First-principles data

Mg$_{2}$Rh$_{3}$In (P4/mmm) by PBEsol => volume per atom 15.2 Å³/atom
In$_{3}$AlN$_{3}$As (P3m1), substitutional tin on the arsenic site (Sn$_\text{As}$), 1 in every 4 substituted by r²SCAN => average DOS within approximately ±0.4 eV of the Fermi level 0.110 states/eV per atom
B1 sodium hydride, (001) surface plane, film thickness 9.6 Å by r2SCAN+D3(BJ) => ionization potential (IP) 4.41 eV
LiCu$_{3}$MnSe$_{4}$ (P$\bar{4}$3m) by LDA => average DOS within approximately ±0.4 eV of the Fermi level 0.474 states/eV per atom, spin polarization around the Fermi energy 74.83 %, maximum site-projected spin moment 3.186 μB
Y$_{4}$SiSe$_{3}$ (I4/mmm), (100) surface plane, film thickness 8.6 Å by PBEsol (remark: doubtful) => average DOS within approximately ±0.2 eV of the Fermi level 0.312 states/eV per atom
Hf$_{3}$Zr$_{2}$Ti$_{2}$N$_{7}$ (C2/m) by HSE06 => average DOS within approximately ±0.4 eV of the Fermi level 0.324 states/eV per atom
InAu$_{2}$SbBi$_{2}$ (Cm) by r²SCAN (remark: doubtful: it relaxed to a cell whose proportions differ from the given one's by over 8%) => compression modulus 68 GPa
Mo15Si2Sb10 (C2/m), far pair by HSE06 (remark: doubtful: it includes the strain energy of another functional's geometry) => energy change ΔE on forming the pair from isolated defects -0.149 eV
A15 Zr$_{3}$Au (Pm$\bar{3}$n) by r²SCAN => average DOS within approximately ±0.4 eV of the Fermi level 0.945 states/eV per atom
(1 0 0)-oriented YMn₂PN surface (#63), t_film = 7.1 Å by LDA (remark: doubtful: it includes the strain energy of another functional's geometry) => surface energy per unit area 2.36 J/m2
LiNbO3-type TiNiO$_{3}$ by MGGAC (remark: not the ground state) => maximum site-projected spin moment 1.692 μB [observed: TiNiO3 (R-3): ordered moment 2.3 μB (for Ni, neutron diffraction)]
BaMgY$_{2}$O$_{5}$ (Immm), (100) surface plane, film thickness 7.5 Å by LDA => EA 1.90 eV
Sr2Ni2As2N (C2/m), Sn substituting for As, 1 in 8 by r²SCAN => average DOS within approximately ±0.4 eV of the Fermi level 0.565 states/eV per atom
germanium(IV) sulfide (Fdd2), substitutional iron on the germanium site (Fe$_\text{Ge}$) (site 1 of 2), 1 in every 12 substituted by HLE16 (remark: doubtful) => theoretical widest gap in the density of states around E$_{F}$ 0.843 eV [observed: undoped GeS2 (amorphous): optical gap 3.2 eV (298 K, approximate)]
SrCo$_{4}$O$_{8}$ (R$\bar{3}$m), neutral cobalt vacancy (V$_\text{Co}$) (site 1 of 2), relative to the pure elements, supercell of 26 atoms by r²SCAN => formation energy 6.18 eV
scheelite-type zirconium germanate by MACE-MPA-0 (machine-learned potential) => E$_{form}$ -2.69 eV per atom